First-principles data

At the a dielectric-dependent hybrid + SOC level, β-Ga1.75In0.25O3/β-Ga2O3 on a (001) β-Al0.75In0.5Ga0.75O3 substrate (remark: this method failed a lab check: barrier for holes) shows a hole barrier from the first layer into the second of -0.0464 eV. At the r2SCAN+rVV10 with HSE06 band edges level, LaOBr/SiH bilayer shows an electron barrier from the lower sheet into the upper of 0.275 eV. According to r2SCAN+rVV10 with HSE06 band edges, ZrNI/MoSSe bilayer (remark: this method failed a lab check: barrier for holes) has a hole barrier from the lower sheet into the upper of -0.188 eV. At the DFT-r2SCAN level, ZrOsGe (P-62m) shows a net moment of 0.00 μB per atom.